Computed values

When a Ga vacancy neighboring an O vacancy (V_Ga–V_O) in InGaZnO4 (P2/m, No. 10) (no cation disorder, O site with first shell of 2 Ga + 2 Zn at mean distance 1.99 Å, net spin moment 1 μB in charge state 0 and 0 μB in charge state -1) is calculated with r²SCAN (remark: such values missed their lab check), the Franck–Condon shift dFC in charge state 0, from the geometry of charge state -1 is 0.42 eV, the electron–phonon coupling strength (Huang–Rhys factor) in charge state 0, from the geometry of charge state -1 is 8.8, the effective vibrational energy ħΩ of the charge 0 state along the 0/-1 configuration coordinate is 32 meV, the Franck–Condon shift dFC in charge state -1, from the geometry of charge state 0 is 0.45 eV, the electron–phonon coupling strength (Huang–Rhys factor) in charge state -1, from the geometry of charge state 0 is 9.4 and the effective vibrational energy ħΩ of the charge -1 state along the 0/-1 configuration coordinate is 33 meV.

When Co on Si's site in 4H-SiC (P63mc) (on the hexagonal site of Si, net spin 0 μB at charge +1 and 1 μB at charge 0) is calculated with HISS (remark: such values missed their lab check), the Franck–Condon shift dFC in charge state +1, from the geometry of charge state 0 is 0.32 eV, the electron–phonon coupling strength (Huang–Rhys factor) in charge state +1, from the geometry of charge state 0 is 5.0, the effective vibrational energy ħΩ of the charge +1 state along the +1/0 configuration coordinate is 54 meV, the Franck–Condon shift dFC in charge state 0, from the geometry of charge state +1 is 0.33 eV, the electron–phonon coupling strength (Huang–Rhys factor) in charge state 0, from the geometry of charge state +1 is 5.0 and the effective vibrational energy ħΩ of the charge 0 state along the +1/0 configuration coordinate is 57 meV.

When Na at the Ga position (Na_Ga) in α-GaN (N↑ − N↓ equivalent to 2 μB at q = 0 and 1 μB at q = -1) is calculated with HSE (remark: such values missed their lab check), the Franck–Condon shift dFC in charge state 0, from the geometry of charge state -1 is 0.47 eV, the electron–phonon coupling strength (Huang–Rhys factor) in charge state 0, from the geometry of charge state -1 is 11, the effective vibrational energy ħΩ of the charge 0 state along the 0/-1 configuration coordinate is 33 meV, the Franck–Condon shift dFC in charge state -1, from the geometry of charge state 0 is 0.55 eV, the electron–phonon coupling strength (Huang–Rhys factor) in charge state -1, from the geometry of charge state 0 is 12 and the effective vibrational energy ħΩ of the charge -1 state along the 0/-1 configuration coordinate is 38 meV.

When Tc on Hf's site in monoclinic HfO2 (P21/c) (net spin 0 μB at charge -3 and 1 μB at charge -4, in a metastable form at charge -3) is calculated with r²SCAN (remark: one charge is never the lowest (negative U); a lower electronic state was found; such values missed their lab check), the Franck–Condon shift dFC in charge state -3, from the geometry of charge state -4 is 0.95 eV, the electron–phonon coupling strength (Huang–Rhys factor) in charge state -3, from the geometry of charge state -4 is 30, the effective vibrational energy ħΩ of the charge -3 state along the -3/-4 configuration coordinate is 25 meV, the Franck–Condon shift dFC in charge state -4, from the geometry of charge state -3 is 0.99 eV, the electron–phonon coupling strength (Huang–Rhys factor) in charge state -4, from the geometry of charge state -3 is 31 and the effective vibrational energy ħΩ of the charge -4 state along the -3/-4 configuration coordinate is 26 meV.

We ran r²SCAN on C on Si's site next to interstitial H in beta-Si3N4 (P63/m) (net spin 1 μB at charge 0 and 0 μB at charge -1, in a metastable form at charge 0) (remark: it has rearranged away from the named sites; one charge is never the lowest (negative U); such values missed their lab check) and found that its Franck–Condon shift dFC in charge state 0, from the geometry of charge state -1 is 0.76 eV, its electron–phonon coupling strength (Huang–Rhys factor) in charge state 0, from the geometry of charge state -1 is 9.6, its effective vibrational energy ħΩ of the charge 0 state along the 0/-1 configuration coordinate is 69 meV, its Franck–Condon shift dFC in charge state -1, from the geometry of charge state 0 is 0.89 eV, its electron–phonon coupling strength (Huang–Rhys factor) in charge state -1, from the geometry of charge state 0 is 10 and its effective vibrational energy ħΩ of the charge -1 state along the 0/-1 configuration coordinate is 78 meV.

We ran HSE on the vacancy (V_Ge) in diamond-cubic Ge (N↑ − N↓ equivalent to 1 μB at q = -3 and 0 μB at q = -4) (remark: such values missed their lab check) and found that its Franck–Condon shift dFC in charge state -3, from the geometry of charge state -4 is 0.05 eV, its electron–phonon coupling strength (Huang–Rhys factor) in charge state -3, from the geometry of charge state -4 is 4.7, its effective vibrational energy ħΩ of the charge -3 state along the -3/-4 configuration coordinate is 10 meV, its Franck–Condon shift dFC in charge state -4, from the geometry of charge state -3 is 0.07 eV, its electron–phonon coupling strength (Huang–Rhys factor) in charge state -4, from the geometry of charge state -3 is 5.6 and its effective vibrational energy ħΩ of the charge -4 state along the -3/-4 configuration coordinate is 12 meV.

We ran DD-r2SCAN on interstitial Ru in alpha-Al2O3 (R-3c) (net spin 1 μB at charge +1 and 2 μB at charge 0) (remark: the spin is unsure; such values missed their lab check) and found that its Franck–Condon shift dFC in charge state +1, from the geometry of charge state 0 is 1.67 eV, its electron–phonon coupling strength (Huang–Rhys factor) in charge state +1, from the geometry of charge state 0 is 23, its effective vibrational energy ħΩ of the charge +1 state along the +1/0 configuration coordinate is 67 meV, its Franck–Condon shift dFC in charge state 0, from the geometry of charge state +1 is 1.73 eV, its electron–phonon coupling strength (Huang–Rhys factor) in charge state 0, from the geometry of charge state +1 is 24 and its effective vibrational energy ħΩ of the charge 0 state along the +1/0 configuration coordinate is 64 meV.

We ran HSE on C at the O position (C_O) in monoclinic Ga2O3 (O sublattice position coordinated by 3 Ga atoms, mean separation 1.87 Å, total spin magnetization 0 μB (charge state 0), 1 μB (charge state -1)) (remark: from an extrapolated curve; such values missed their lab check) and found that its Franck–Condon shift dFC in charge state -1, from the geometry of charge state 0 is 2.70 eV.